Computed values

BaSrLaRuO6 [F-43m, #216] was studied in DFT (LDA) (remark: not the ground state), where its net magnetic moment μ equals 0.26 μ_B/atom. Within PBEsol+DMFT, Fe5BGe2 [I4/mcm, #140] is found to have a largest lasting magnetic moment of any d shell in the paramagnetic regime of 1.258 μB, a largest instantaneous d-shell magnetic moment of 2.057 μB and a m*/m_band of 2.463. Ga4Al3P6As [R3m, #160] (biaxial ε_∥ = +1%, (10-10) plane) was studied in hybrid DFT (HSE06), where its computed direct gap E_g,dir equals 2.445 eV. the palladium lead antimonide Pd6PbSb [C2/m, #12] (atomic ordering with C2/m symmetry) was studied in DFT (r2SCAN), where its average volume per atom equals 16.6 Å³/atom.